Simulation summary

* Sc4Pd2In5 [P2/m, no. 10]: DFT (r2SCAN) ρλ along the worst axis 29.2 ×10⁻¹⁶ Ω m²
* CeBiNpN2 [I4mm, no. 107]: DFT (r2SCAN) ρλ along the worst axis 417 ×10⁻¹⁶ Ω m², spin polarisation of the current -29 %
* DyCu2Si2 [I4/mmm]: DFT (r2SCAN) ρλ along the worst axis 17.0 ×10⁻¹⁶ Ω m²
* ScCo6Ge6 [P-62m, no. 189]: DFT (r2SCAN) ρλ along the worst axis 57.7 ×10⁻¹⁶ Ω m²
* Ti6NbMn2 [C2/m, no. 12]: DFT (r2SCAN) ρλ along the worst axis 26.2 ×10⁻¹⁶ Ω m²
* Sc2MgAu3 [P4/mmm, no. 123]: DFT (r2SCAN) ρλ along the worst axis 11.6 ×10⁻¹⁶ Ω m²
* V3B3C [Cmcm]: DFT (r2SCAN) ρλ along the worst axis 33.2 ×10⁻¹⁶ Ω m²
* NbVMoRu [P4mm]: DFT (r2SCAN) ρλ along the worst axis 15.9 ×10⁻¹⁶ Ω m²
* TaCo3B2 [P6/mmm, no. 191]: DFT (r2SCAN) ρλ along the worst axis 22.7 ×10⁻¹⁶ Ω m²
* Fe2NiPt4Cu [P4mm]: DFT (r2SCAN) ρλ along the worst axis 18.5 ×10⁻¹⁶ Ω m², spin polarisation of the current 49 %
* Fr3Au4 [Cmcm, no. 63]: DFT (r2SCAN) ρλ along the worst axis 148 ×10⁻¹⁶ Ω m²
* Tm2Zn17 [R-3m, no. 166]: DFT (r2SCAN) ρλ along the worst axis 20.2 ×10⁻¹⁶ Ω m²
* YZn2Ge [P4/mmm, no. 123]: DFT (r2SCAN) ρλ along the worst axis 14.9 ×10⁻¹⁶ Ω m²
* NbSnSb [Fmmm, no. 69]: DFT (r2SCAN) ρλ along the worst axis 35.0 ×10⁻¹⁶ Ω m²
* Ba2Pd3Ga2 [C2/m, no. 12]: DFT (r2SCAN) ρλ along the worst axis 44.8 ×10⁻¹⁶ Ω m²
* ZrP5 [P21/m]: DFT (r2SCAN) ρλ along the worst axis 81.1 ×10⁻¹⁶ Ω m²